CCSD(T)//ωB97X-D3(BJ) gives the gas-phase dissociative electron attachment e⁻ + TaO(OMe)2 → TaO(OMe) + OCH3⁻ (remark: not checked against measurements) a thermodynamic threshold (T = 0 K) of 3.42 eV. r²SCAN with HSE06 band edges gives interstitial Na in zinc-blende AlP in F-43m (remark: a lower state may be missing) a maximum stable charge state, q_max of 1 e and a lowest charge state that is stable of 0.00 e. transition-state theory on rev-vdW-DF2//r²SCAN+rVV10 gives the reaction O-H* + Mo(NtBu)2(NMe2)2 → O-Mo(NtBu)(NHtBu)(NMe2)2* (Mo(NtBu)2(NMe2)2 = bis(tert-butylimido)bis(dimethylamido)molybdenum) on a-SiO₂ with a surface OH coverage of 4.1 per nm² (supercell area 1.45 nm², p_gas = 10 Pa) (remark: this method missed its lab check on sticking probabilities; a lower path may exist; one patch of a glass that a learned potential made; the adsorbed and transition states count from slightly different forms of the surface; the product can fall back, so it assumes a further step that takes 1 s; the reference surface relaxed to a lower form; the slab has a lower form; with estimated vibrations) a common logarithm of the net per-site reaction rate in s⁻¹ at 150 °C, competition from other reactions ignored of -3.5, a common logarithm of the net per-site reaction rate in s⁻¹ at 250 °C, competition from other reactions ignored of -6.9, a common logarithm of the net per-site reaction rate in s⁻¹ at 350 °C, competition from other reactions ignored of -9.2 and a common logarithm of the net per-site reaction rate in s⁻¹ at 450 °C, competition from other reactions ignored of -10.8. scalar-relativistic ωB97M-V predicts that the aluminum–scandium neutral-atom pair in isolation (state: lowest found, energy reference: free atoms) (remark: not checked against measurements) has a pair interaction energy at an interatomic distance of 1 Å of 75.52 eV, a pair interaction energy at an interatomic distance of 1.1 Å of 49.59 eV, a pair interaction energy at an interatomic distance of 1.2 Å of 32.13 eV, a pair interaction energy at an interatomic distance of 1.3 Å of 21.09 eV, a pair interaction energy at an interatomic distance of 1.4 Å of 14.10 eV and a pair interaction energy at an interatomic distance of 1.5 Å of 9.623 eV. r²SCAN molecular dynamics gives the recoil ejection of Hf from the surface of fluorinated monoclinic HfO2(001), with 7.6 bridging F per nm² (kick along the outward normal to the Hf atom, which has 4 Hf-O and 2 Hf-F bonds to the surface and lies 1.13 Å below the highest atom, 1.06 nm² cell at 0 K, one trajectory after a recoil of 17.35 eV) (remark: may be off, as the trajectory didn't conserve energy well) a peak restoring force on Hf of 6.60 eV/Å, a displacement of Hf along the outward surface normal at the maximum restoring force of 2.46 Å, an ejection angle from the surface normal as the HfF₂O clears the surface of 35 °, an E∥ of HfF₂O as it clears the surface of 0.58 eV, a kinetic energy of the HfF₂O group about its centre of mass as it comes free of 1.00 eV and a kinetic energy Ek of the slab as the HfF₂O comes free of the surface of 2.05 eV. PBEsol on HSE06 geometries predicts that Mg on Ga's site next to interstitial H in beta-Ga2O3 in C2/m (charge +1, spin 1/2, on the Ga site with 6 O at a mean 2.00 Å, about C1 symmetry, nucleus: O with 2 Ga at 1.92 to 2.11 Å and 1 Mg at 2.13 Å, with the most spin) has a ¹⁷O hyperfine coupling (Axx + Ayy + Azz)/3 of -22.1 MHz, an anisotropic ¹⁷O hyperfine coupling constant b (A∥ = a + 2b) of -78.7 MHz, a ¹⁷O CQ of -6.51 MHz and a Voronoi spin population of the atom of 0.540 electrons. PBE0-D3(BJ) on r²SCAN+rVV10 geometries predicts that the reaction Si-N + HBr → Si-Br + H-N of one molecule with one Si-N bond in amorphous SiCN:H with a hydrogen content of 39 at.% (simulation cell Si₃₆N₂₂C₂₈H₅₄) (one representative 1.77 Å bond, attacked Si coordinated by 1 N and 3 C, leaving N by 3 Si at 113° and 119° to that bond) (remark: the same calculation in r2SCAN+rVV10 missed its lab check on reaction energies; the glass is a bond-switching model) has an E(product) − E(empty glass) − E(free molecule) of 0.70 eV. PBEsol gives zinc blende GaN with Ca on 25% of the cation sites and Ta on 12.5% of the cation sites (stress-free, one quasi-random Ga30Ca12Ta6N48 cell) (remark: not checked against measurements) a lattice parameter a of 4.715 Å. DD-r²SCAN gives an Al dopant on an In site in c-indium(III) oxide (minimum-energy configuration at every charge state) (remark: not checked against measurements) a lowest principal elastic dipole moment at charge 0 (positive sign: defect expands the lattice) of -14.1 eV, a middle principal value of the elastic dipole tensor Pij at q = 0 (positive = expands the crystal) of -14.1 eV and a largest eigenvalue of the defect force-dipole tensor at charge 0 (positive when the defect expands the lattice) of -11.7 eV. B2GP-PLYP-D3(BJ)//ωB97X-D3(BJ) gives dissociative attachment (e + SbS → Sb + S⁻, gas phase) (remark: not checked against measurements) a thermodynamic threshold (T = 0 K) of 1.58 eV. ωB97M-V//PBE0-D3(BJ) gives the gas-phase reaction TaCl2(OiPr)3 → TaCl2(OiPr)2 + OiPr (remark: not checked against measurements) a BDE_298 of 423.2 kJ/mol, a Gibbs free energy change of the reaction at 298 K and 1 bar of 362 kJ/mol, a Gibbs free energy change of the reaction at 500 K and 1 bar of 318 kJ/mol and a Gibbs free energy change of the reaction at 700 K and 1 bar of 275 kJ/mol. LAK on r²SCAN geometries predicts that an O atom (bonded to 1 In, 1 Ga and 2 Zn; to 1 In, 1 Ga and 1 Zn without the defect; 3.32 Å from the defect) at interstitial H (charge -1; as a hydroxyl; nearest metals Zn at 2.4 Å, Ga at 2.4 Å, Ga at 2.5 Å, Ga at 2.6 Å and In at 2.7 Å) in InGaZnO₄ (amorphous, low density, 5.53 g/cm³) (remark: such values missed their lab check; a learned potential made the glass; metals trap two of the electrons, and in HSE06 such forms are almost never as stable as charge +1; includes a lasting rearrangement of the glass) has a C_Q(¹⁷O) of -2.57 MHz. PBEsol (partly with r²SCAN force constants) + T-matrix and Boltzmann transport predicts that a P dopant on a Ga site in cubic gallium(III) arsenide (q = +2, no scattering by free electrons or holes) (remark: the same calculation in r2SCAN missed its lab check on dopants that give free carriers; the defect's scattering is probably a little low) has a lattice heat conductivity for 1 × 10¹⁷ defects per cubic centimetre at 300 K of 35.9 W/m·K, a κph (T = 300 K, n_def = 1 × 10¹⁸ cm⁻³) of 35.8 W/m·K, a lattice thermal conductivity at 300 K for a defect concentration of 1 × 10¹⁹ cm⁻³ of 34.7 W/m·K, a lattice thermal conductivity κL (300 K, 1e20 defects/cm³) of 28.2 W/m·K and a κL at 300 K with 1 × 10²¹ defects/cm³ of 16.5 W/m·K. r2SCAN predicts that an In atom (bonded to 5 O; 2.98 Å from the defect) at interstitial H (charge +1; as a hydroxyl; nearest metals In at 2.7 Å, Ga at 2.7 Å, In at 2.7 Å, In at 2.8 Å and In at 2.9 Å) in amorphous In-Ga-Zn-O (In:Ga:Zn = 4:1:1) (remark: such values missed their lab check, which had only other elements; a learned potential made the glass) has a ¹¹⁵In quadrupolar coupling constant C_Q of -288 MHz and a quadrupolar asymmetry parameter ηQ of 0.73. RPBE ΔSCF on r²SCAN+rVV10 geometries predicts that a C atom (bonded to 3 H and N; one of 8 alike) of intact adsorbed Zr(NMe2)4 on Ru(0001) surface with a 1/4 ML p(2×2) oxygen adlayer in hcp hollow sites (at a coverage of 0.99/nm²) (remark: not checked against measurements) has a ΔBE(C 1s) vs. C bonded to 3 H and N in Zr(NMe2)4(g), after adding the work function Φ of the adsorbate-free surface of -1.07 eV. TASK gives Al-on-Ga substitutional defect near the amorphous Al₂O₃/amorphous InGa₃Zn₂O₈ heterointerface (interface 1, depth 0.3 Å into a-InGa₃Zn₂O₈, 4 oxygen neighbors) (remark: one site in one model; shallow levels aren't counted) a charge state stable throughout the band gap of amorphous InGa₃Zn₂O₈ of 0.00 e.